First-principles data

formula & symmetry & theory & shear modulus μ [GPa] & E [GPa] \\
\hline
Ta2WB2 & No. 127 & DFT-r2SCAN & 224 & 539 \\